Simulation summary

| Formula | Symmetry | Functional | Lattice constant a [Å] | b-axis lattice constant [Å] | Lattice parameter c [Å] | Crystal density [g cm⁻³] | Nearest-neighbor distance averaged over all atoms [Å] | Interaxial angle β in the conventional cell [deg] |
|---|---|---|---|---|---|---|---|---|
| Nb2 O8 Ta1 Ti1 | Pm | GGA-PBE | 4.861 | 2.974 | 9.745 | 6.395 | 1.992 | 90.85 |